DFT results

Compound, Case, Method, Remark, "O 1s core-level binding energy shift, referenced to the mean line inside orthorhombic Hf₀.₅Zr₀.₅O₂ without the defect [eV]"
orthorhombic Hf₀.₅Zr₀.₅O₂(100) slab supported on non-crystalline SiO₂, O atom (bonded to 1 Si at 1.60 Å and 1 Hf at 2.00 Å with an angle of 127°; 2.9 Å from the defect's centre; 1.2 Å into the amorphous SiO2 from the interface) at an O vacancy with added N (charge -1; 0.8 Å into the orthorhombic Hf0.5Zr0.5O2 from the interface) in a stack, HSE06 ΔSCF, atoms' shifts narrowly missed their lab check; one small model of the interface; the alloy is an ordered stand-in; includes this model's interface dipole, -0.26